Simulation summary

Formula	Space group	Case	Method	Remark	Result
NiCuSn6	R-3	-	HSE	-	DOS near E$_{F}$ (about ±0.4 eV) 0.368 states/eV per atom
Ge$_{4}$IrPt$_{3}$	Pm	neutral vacancy on the Pt sublattice (V$_{\mathrm{Pt}}$) (site 2 of 3), 32-atom cell, from the pure elements	GGA-PBEsol	-	ΔE$_{f}$ 1.46 eV
ZrMo3C2N2	C2/m	neutral Mo-on-N antisite, 32-atom cell	HSE	-	DOS near E$_{F}$ (about ±0.4 eV) 0.225 states/eV per atom
Al$_{2}$BGaLi$_{4}$Se$_{8}$	C2	-	LDA	doubtful: it includes the strain energy of another functional's geometry	heat of formation -0.89 eV/atom
AsCa$_{2}$I	R$\bar{3}$m	(11$\bar{2}$0) facet, 4.3 Å film	HSE	-	surface energy per unit area 0.58 J m⁻²
AsBa$_{2}$GaSn	P2$_{1}$/m	(010) facet, 4.6 Å film	HSE	doubtful: it includes the strain energy of another functional's geometry	surface energy per unit area 0.55 J m⁻²
Au$_{2}$Ga$_{4}$Sc$_{3}$	C2/m	-	r²SCAN+SOC	doubtful: it includes the strain energy of another functional's geometry	heat of formation -0.77 eV/atom
chalcopyrite-type CuN$_{2}$P	-	Sn substituting for Cu (Sn$_{\mathrm{Cu}}$), 1 in 8	SevenNet-l3i5 (machine-learned potential)	-	substitutional energy 2.68 eV
Nb5Te4	I4/m	(101) surface, 6.8 Å film	LDA	-	WF 4.01 eV
Ca2NbN3	C2/c	-	r²SCAN	-	electron effective mass m* 0.54 m0
AlGaTeSe4	I-4	-	sX-LDA	-	average volume per atom 24.8 Å³/atom
PdSiS2Se	C2/m	P substituting for Se, 1 in 6	SOGGA	doubtful	calculated widest DOS gap near the Fermi level E$_{F}$ 0.395 eV
Sc2HfZr4Ti	P4/mmm	neutral Ti-on-Sc antisite (next to 4 Hf and 8 Zr), 32-atom cell	GGA-PBEsol	-	DOS near E$_{F}$ (about ±0.4 eV) 1.453 states/eV per atom
Mg6GaSn	P4/mmm	-	r²SCAN	-	unit-cell edge length a 4.385 Å; c 8.788 Å
Cl$_{2}$PRh	P3m1	-	rVV10	-	calculated bandgap 1.56 eV
NTiV$_{2}$	P4/nmm	(100) facet, 7.5 Å film	r²SCAN+D3(BJ)-ATM	-	WF 3.51 eV
La4O	R-3m	S substituting for O, 1 in 7	MACE-MPA-0 (machine-learned potential)	-	substitutional energy 2.23 eV
Br$_{2}$IZr	Amm2	neutral Zr-on-I antisite defect (Zr$_{\mathrm{I}}$), 32-atom cell	r²SCAN+rVV10	-	calculated energy gap between occupied and unoccupied states 0.000 eV
Y4GeBi2Te	P2/m	I substituting for Te, 1 in 4	GGA-PBEsol	-	substitutional energy 0.61 eV
SrLa2	I4/mmm	(110) surface, 10.6 Å film	MACE-MPA-0 (machine-learned potential)	-	surface energy per unit area 0.51 J m⁻²
As$_{5}$In$_{6}$Sb	P$\bar{4}$m2	-	GGA-PBEsol	-	VRH shear modulus G 24.78 GPa; Young's modulus (Voigt–Reuss–Hill average) 64.33 GPa; elastic modulus C$_{11}$ 90.86 GPa; elastic modulus C$_{12}$ 26.76 GPa; elastic modulus C$_{13}$ 42.15 GPa
AlCo$_{3}$Ti$_{2}$	Cmmm	-	PET-OMat-S (machine-learned potential)	-	VRH shear modulus G 78.66 GPa; Young's modulus (Voigt–Reuss–Hill average) 203.2 GPa; isotropic Poisson ratio (VRH) 0.292; v$_{L}$ (polycrystal) 6.414 km/s; transverse acoustic velocity v$_{T}$ in polycrystalline form 3.477 km/s; Debye temperature from elastic constants 494.6 K
AgGdSi	P$\bar{6}$2m	-	r²SCAN	-	heat of formation -0.58 eV/atom
CGaHf$_{2}$	R3m	neutral vacancy on the Hf sublattice (V$_{\mathrm{Hf}}$) (site 2 of 2), 28-atom cell	MS1	-	DOS near E$_{F}$ (about ±0.4 eV) 0.425 states/eV per atom
Nb2IrSi2	P4/mbm	(100) surface, 6.1 Å film	GGA-PBEsol	-	surface energy per unit area 2.61 J m⁻²
Cu$_{6}$InO$_{8}$	I4/mmm	N substituting for O (N$_{\mathrm{O}}$), 1 in 16	LDA	doubtful: it includes the strain energy of another functional's geometry	substitutional energy 2.89 eV
CoIr$_{2}$Zn	R3m	(11$\bar{2}$0) facet, 4.0 Å film	HSE	-	WF 4.06 eV
MgFe2P2O8	P1	-	r²SCANh	doubtful	calculated widest DOS gap near the Fermi level E$_{F}$ 2.242 eV; calculated energy gap between occupied and unoccupied states 2.242 eV
ordered Mg$_{2}$Si$_{0.5}$Ge$_{0.5}$O$_{4}$	Pmc2$_{1}$	-	PBE0	-	calculated bandgap 6.70 eV
AsFe$_{3}$	P6$_{3}$/mmc	(0001) facet, 8.4 Å film	GGA-PBEsol	-	DOS near E$_{F}$ (about ±0.2 eV) 0.906 states/eV per atom; spin polarisation near the Fermi level -28.98 %; largest local magnetic moment (spin contribution) 2.300 μ_B
Be$_{2}$CdSe$_{5}$Zn$_{2}$	R3m	neutral vacancy on the Se sublattice (V$_{\mathrm{Se}}$) (next to 1 Be and 3 Zn), 40-atom cell, from the pure elements	GGA-PBEsol	-	ΔE$_{f}$ 3.68 eV
NiSb7Te6	Cm	far pair	LDA+U	doubtful: it includes the strain energy of another functional's geometry	pair interaction energy (negative = attractive) -0.558 eV